The initial uptake of tris(dimethylamino)silane after the inhibitor (dimethylamino)trimethylsilane (100 Pa; a layer with a one-molecule gap in each cell wherever it stays) on W(110) (clean) vs. a-SiO2 (4.1 OH nm⁻²) (precursor gas at 10 Pa) was studied in transition-state theory on rev-vdW-DF2//r²SCAN+rVV10 (no better than guessing on published processes) (remark: this method missed its lab check on sticking probabilities; first steps on ideal surfaces, not a film's selectivity; one patch of a glass that a learned potential made; the slab has a lower form; this approach missed its lab check on selectivity; uptake on SiO2 is rough; uptake on W(110) is rough), where its log10 of the uptake rate on W(110) over that on SiO2 (150 °C) equals 12.1 and its log10 of the uptake rate on W(110) over that on SiO2 (250 °C) equals 11.2.